Calculated properties

Within harmonic transition-state theory on optB88-vdW//rev-vdW-DF2, AlH(CH₃)₂Cl* + RuCl(CO)₃* -> Al(CH₃)₂Cl* + RuHCl(CO)₃* on Al-terminated RuAl (100) (remark: the same calculation in rev-vdW-DF2 missed its lab check on barriers; no saddle, as the path falls straight to the products) is found to have a log10 of the forward rate constant in s⁻¹ at 200 °C, per site at unit coverages of 1.4, a log10 of the forward rate constant in s⁻¹ at 300 °C, per site at unit coverages of 3.4, a log10 of the forward rate constant in s⁻¹ at 400 °C, per site at unit coverages of 4.9 and a lg(k_rev/s⁻¹) at 300 °C, site-normalised, unit coverages of 5.8.
The reaction Si-O + H2 → Si-H + H-O of one molecule with one Si-O bond in borophosphosilicate glass (BPSG) with 3 B and 2 P atoms per 14 Si atoms (Si₂₈B₆P₄O₇₅ cell) (attack at the Si of one SiO4 unit, 1.62 Å bond taken as typical, leaving O shared by 2 Si with a bridging angle of 143°) was studied in PBE0-D3(BJ) on r2SCAN+rVV10 geometries (remark: the glass is a bond-switching model), where its calculated electronic gap of the cell at k = 0 before the gas molecule enters equals 7.73 eV, its calculated E_g(Γ) of the cell in the reactant complex equals 7.80 eV and its calculated E_g(Γ) of the product cell equals 7.76 eV.
Within optB88-vdW//rev-vdW-DF2, CHCC adsorbed on the Al/Ni-terminated NiAl(110) surface (remark: the same calculation in rev-vdW-DF2 missed its lab check) is found to have a formation energy relative to CH₄(g) and H₂(g) of 5.09 eV.
Within r2SCAN + T-matrix and Boltzmann transport, Ge on Be's site in wurtzite BeO (P63mc) (charge +2, no free-carrier scattering, 1e20 defects/cm³) (remark: this method missed its lab check on dopants that give free carriers; the defect's scattering is probably a little low) is found to have a 300 K lattice thermal conductivity k_⊥c of 149 W/mK and a lattice thermal conductivity along the c axis at 300 K of 147 W/mK.
Within r2SCAN+rVV10, isolated Zr atom on a suspended pristine 1H-MoSe₂ monolayer (remark: this method missed its lab check) is found to have a saddle-point energy for permeation relative to the free atom of -1.97 eV and a saddle-point energy for Zr permeation through the sheet, relative to bulk Zr of 3.99 eV.
scission of surface-bound SiH₃SiH₂ into surface-bound SiH₃ and SiH₂ on Ru(10-15) was studied in rev-vdW-DF2 (remark: a lower path, on which other bonds change too, may exist), where its silicon–silicon distance in the transition structure (bond being broken) equals 3.50 angstrom, its magnitude of the imaginary frequency at the transition state in the rigid-slab approximation equals 126 1/cm, its net adsorbate charge at the transition state from Bader analysis equals 0.37 e and its zero-point vibrational energy correction to the forward reaction barrier equals -0.02 eV.
An ordered monolayer of the phosphonic acid C2H7O3P (R-PO(OH)2 → RPO3H* + ½ H2, R = ethyl) on bare Co(0001) substrate (3.81 × 10¹⁴ molecules/cm², 1 per cell) was studied in rev-vdW-DF2, where its average number of molecule–surface bonds equals 3 per molecule and its mean O_ads–Co_surf bond length equals 2.12 angstrom.
Within HSE06 ΔSCF on r2SCAN+rVV10 geometries, a C atom (bonded to O and 3 C; one of 4 alike) of gaseous tetrakis(tert-butoxo)hafnium (Hf(OtBu)4) (free molecule) (remark: its lab check passed, but lacked some of these elements) is found to have a binding energy E_b of the carbon 1s level with respect to the vacuum level on a scale anchored to one measured peak of 291.85 eV and a C 1s binding energy shift relative to C bonded to 4 H in gas-phase CH₄ of 1.01 eV.